Computed values

r²SCAN with HSE06's shift run on amorphous Si75B14Al11 oxide (remark: a learned potential made the glass) finished: computed optical band gap E_g from the Tauc plot = 7.48 eV, refractive index at 633 nm = 1.480
r²SCAN with HSE06's shift run on amorphous Ge39Si17Se44 (at.%) (remark: a learned potential made the glass; this method failed a lab check: Tauc gap, between like materials) finished: computed optical band gap E_g from the Tauc plot = 0.949 eV